Calculated properties

Task: estimate the DFT (PBEsol) result for PbCd4Te2Se3 [Cm] (remark: doubtful: the cell and its end members may not have kept one structure).
Answer: PbCd4Te5–PbCd4Se5 mixing energy (Imm2 endmembers as reference) -2.095 meV per atom